Calculated properties

DFT (r2SCAN) predicts that In3IrLa6 [Pnnm] has a ρλ along the worst axis of 40.9 ×10⁻¹⁶ Ω m². DFT (r2SCAN) gives Ir6MgSc5 [Immm] a ρλ along the worst axis of 18.2 ×10⁻¹⁶ Ω m². DFT (r2SCAN) predicts that Pt4Pd4Ir [I4/mmm] has a ρλ along the worst axis of 6.63 ×10⁻¹⁶ Ω m² and a transport spin polarization P_t of 9 %. DFT (r2SCAN) gives Fe2Ni2Ga [R-3m] a ρλ along the worst axis of 8.73 ×10⁻¹⁶ Ω m² and a transport spin polarization P_t of 70 %. r2SCAN+rVV10 gives La4Ca2As3N2 [I4/mmm] a ρλ along the worst axis of 906 ×10⁻¹⁶ Ω m². DFT (r2SCAN) predicts that Zn12Mg [I4/mmm] has a ρλ along the worst axis of 12.5 ×10⁻¹⁶ Ω m². DFT (r2SCAN) predicts that Ta2V3B2 [C2/m] has a ρλ along the worst axis of 18.3 ×10⁻¹⁶ Ω m². r2SCAN+rVV10 gives PtPd2Te6 [C2/m] a ρλ along the worst axis of 33.8 ×10⁻¹⁶ Ω m². DFT (r2SCAN) gives InZnHfSc [P4mm] a ρλ along the worst axis of 38.5 ×10⁻¹⁶ Ω m² and a transport spin polarization P_t of -27 %. DFT (r2SCAN) gives CuMnCaC [P4/nmm] a ρλ along the worst axis of 41.8 ×10⁻¹⁶ Ω m² and a transport spin polarization P_t of 6 %. DFT (r2SCAN) predicts that AlInAg2Pd2Zr2 [P-4m2] has a ρλ along the worst axis of 21.0 ×10⁻¹⁶ Ω m². DFT (r2SCAN) gives Al8Pt6Mg [R-3] a ρλ along the worst axis of 22.5 ×10⁻¹⁶ Ω m². DFT (r2SCAN) gives Sr2ZnSi3 [Fmmm] a ρλ along the worst axis of 46.0 ×10⁻¹⁶ Ω m². DFT (r2SCAN) gives Pd4MgSrSb2 [R-3m] a ρλ along the worst axis of 63.3 ×10⁻¹⁶ Ω m². DFT (r2SCAN) predicts that Ni8La2As [Amm2] has a ρλ along the worst axis of 61.1 ×10⁻¹⁶ Ω m². DFT (r2SCAN) gives PdSrGeSi2 [I4mm] a ρλ along the worst axis of 23.7 ×10⁻¹⁶ Ω m².